Computed values

With r²SCAN, we obtain for an O atom (bonded to 1 Ga and 2 Zn; 1.99 Å from the defect) at an O vacancy holding two H (charge +2; as one H on metal and a hydroxyl; the missing O was bonded to 2 In, 1 Ga and 1 Zn; nearest metals Ga at 1.7 Å, Zn at 2.2 Å, In at 2.3 Å, In at 2.3 Å and In at 3.7 Å) in melt-quenched amorphous InGaZnO4 (quench rate 270 K/ps) (remark: not checked against measurements; a learned potential made the glass; without the cell's charged background, about 0.2 eV higher per unit of positive charge; with the core hole its sign may differ) an initial-state O 1s binding-energy shift (relative to its element's mean in the defect-free film) of 0.19 eV and an initial-state O 1s binding-energy shift (relative to the same atom without the defect) of 0.35 eV.